Simulation summary

Formula	Case	Theory	Remark	In 3d chemical shift in binding energy, referenced to the average of all In sites in the defect-free film [eV]
reduced-density amorphous InGaZnO4 (ρ = 4.75 g cm⁻³)	In atom (with a share of the trapped electrons; neighbours O at 2.12 and 2.19 Å; nearest metal In at 3.39 Å; 3.6 Å from the defect) at interstitial H (charge -1; as a hydroxyl; nearest metals Zn at 2.5 Å, In at 2.7 Å, In at 2.7 Å, Ga at 2.9 Å and Ga at 3.6 Å)	HSE06 ΔSCF on r2SCAN geometries	not checked against measurements; a learned potential made the glass; it may ionize in a larger cell; metals trap two of the electrons, and in HSE06 such forms are almost never as stable as charge +1; without the cell's charged background, about 0.2 eV higher per unit of positive charge	-0.91